BaLaAgS3 (space group Pnma) was studied in r2SCAN+rVV10, where its G equals 25.7 GPa, its Young's modulus E equals 65.6 GPa, its Poisson's coefficient ν equals 0.28, its density ρ equals 5.12 g cm⁻³, its hydrostatic bulk modulus equals 48.5 GPa and its universal anisotropic index equals 0.59.